First-principles data

r2SCAN gives SrO2 (strontium peroxide) [Cmcm] ((001)-plane biaxial strain: -1%) an energy relative to the unstrained cell of 1.593 meV/atom and a mean in-plane stress, positive in tension of -1.489 GPa.

PBEsol predicts that Na2CaSnSTe3 [Cm] (+2% biaxial strain in the (100) plane) has an energy relative to the unstrained cell of 1.932 meV/atom and a mean in-plane stress, positive in tension of 0.432 GPa.

r2SCAN gives ordered Sn0.5Ge0.5O2 [I-4m2] ((001)-plane biaxial strain: -1%) an energy relative to the unstrained cell of 2.245 meV/atom and a mean in-plane stress, positive in tension of -2.777 GPa.

rVV10 predicts that Li2HfCl6 (lithium hafnium chloride) [R-3] (-3% strain applied along the [11-20] axis) has an energy relative to the unstrained cell of 2.942 meV/atom and a uniaxial stress, positive in tension of -1.439 GPa.